otherwise H-covered Si(001)-2×1 with rebonded SB steps, reaction SiH3* + H* → SiH2* + H2(g) (elimination from an adsorbed fragment; the group's H leaves with the other site's H) at two neighbouring rebonded atoms at a step's foot (Si-SiH3 and Si-H), 4.73 nm² cell by HSE06-D3(BJ)//r2SCAN+rVV10 with a ωB97M-V cluster correction (remark: not checked against measurements) => forward activation energy 3.36 eV, reverse barrier from the adsorbed products 2.07 eV